DFT results

| Compound | Space group | Case | Functional | Remark | WF [eV] | observed |
|---|---|---|---|---|---|---|
| InPt₅ | - | film with its surfaces parallel to the (010) planes, t ≈ 12 Å, outermost Pt atoms replaced with Ni | HISS | doubtful | 3.59 | - |
| orthorhombic IrLaCa₂ | Pnma | (0 1 0) face, 14.4-Å-thick slab | r2SCAN+SOC | - | 2.63 | - |
| tetragonal ScYAs | P4/nmm | (1 0 0) face, 10.2-Å-thick slab | MS-PBEl | - | 3.28 | - |
| monoclinic TiTa₃C₃Si | Cm | (0 1 0) face, 6.1-Å-thick slab | r2SCAN meta-GGA | - | 3.99 | - |
| hexagonal IrSr₃N₃ | P6₃/m | (0001) face, 10.5-Å-thick slab | SG4 | - | 2.68 | - |
| half-Heusler RuVSb | F4̄3m | (1 1 0) face, 6.3-Å-thick slab | r2SCAN meta-GGA | - | 4.36 | - |
| MgLa2Al | P4/mmm | (110) surface, 8.0 Å film | r2SCAN meta-GGA | doubtful: the cells may differ in a second way, such as a distortion that only some of them made, so their differences needn't come from the stated change | 3.23 | - |
| Al₂Ta₂Hf | - | film with its surfaces parallel to the (100) planes, around 11 Å in thickness, indices relative to the ordered structure's axes | DFT-LDA | - | 4.38 | - |
| Mg4RhPd2Au | R-3m | (11-20) surface, 6.7 Å film | r2SCAN meta-GGA | - | 4.12 | - |
| monoclinic AuAgS₂ | C2/m | (0 1 0) face, 3.6-Å-thick slab | HSE06 hybrid DFT | - | 6.07 | - |
| Ag₂RuSc₃ | - | film with its surfaces parallel to the (110) planes, thickness t ≈ 9 Å (ordered-cell indices), Mg substitution at the outermost Ag sites | HSE06 hybrid DFT | - | 4.14 | - |
| β-FeB | - | (0 0 1) face, 4.0-Å-thick slab | DFT-LDA | - | 4.95 | FeB (Pnma): work function = 3.6 eV |